Crystal, Symmetry, Case, Method, Remark, Result
NiMnP(001) surface, "P4/nmm, #129", 11.6 Å thick layer, DFT-HSE06, -, DOS within ~0.2 eV of E_F 0.291 states/eV per atom; spin polarization ratio near the Fermi energy 83.30 %; largest atomic spin magnetic moment 4.280 Bohr magnetons
Zn8Hg2S2Te5Se3, "C2, #5", -, DFT-HSE06, doubtful: it includes the strain energy of another functional's geometry, mixing enthalpy with respect to I-4m2 HgZn4SSe4 and I-4m2 HgZn4STe4 12.50 meV per atom
HfGeTe, -, "(100) film, about 10 Å thick, with Sn for the outermost Ge", HSEsol+SOC, doubtful, DOS within ~0.2 eV of E_F 0.197 states/eV per atom
Sr2Li4AsPH2, "Amm2, #38", -, PET-OMAD-S (machine-learned potential), -, polycrystalline shear wave velocity 3.135 km/s; elastic-constant Debye temperature T_D 405.0 K